First-principles data

Formula  Space group  Case  Functional  Result  experiment
Ni₂Cu₃Al₃  P4mm  under 15 GPa  PBEsol  volume 11.3 Å³/atom  -
zinc-blende GaN  -  -  HSE06+D3(BJ)  computed smallest direct gap 2.789 eV  band gap = 3.3 eV (zincblende, direct)
ZrSiO₄  F4̄3m  -  PBE0  computed band gap 7.16 eV  ZrSiO4 (body-centred tetragonal, I41/amd): band gap = 6.5 eV (approximate)
Sn₃GeSe₄  Pm  +0.5% isotropic strain within the (001) plane  optB88-vdW  volume 28.2 Å³/atom  -
In₂Ga₃AlP₆  Cm  -  PBEsol  formation energy -0.34 eV/atom  -
GaAl₃N₄  Pm  +0.75% isotropic strain within the (001) plane  PBEsol  energy relative to the unstrained cell 1.426 meV/atom; mean in-plane stress, positive in tension 2.949 GPa  -
TaNbO₅  Cm  -  PBEsol  volume 13.8 Å³/atom  -
Nb₂Mo₂O₁₁  R3̄m  -  HSEsol  computed band gap 3.44 eV  -